Q: What does DFT (PBE) give for an AuAg(11-20) slab (space group P-6m2) (5.9 Å thick)?
A: The work function φ is 4.6 eV.